First-principles data

| compound | space group | case | theory | theoretical band gap [eV] |
|---|---|---|---|---|
| orthorhombic molybdenum tungsten nitride (Mo<sub>3</sub>WN<sub>2</sub>) | Pmm2 | ε_[001] = +1%, uniaxial | PBEsol | 0.0 |